Simulation summary

| Crystal | System | Functional | Remark | Shortest bond from adsorbate O to surface Ir [Å] | Longest O-C bond length within the adsorbate [Å] | C-H bond length within the adsorbate [Å] | O-H bond length within the adsorbate [Å] |
|---|---|---|---|---|---|---|---|
| HCOOH adsorbed on Ir(111) precovered with 1.9 (Cp) per nm² | 1.61 nm² cell | rev-vdW-DF2 | the layer has a lower arrangement that the search missed | 2.23 | 1.31 | 1.10 | 1.03 |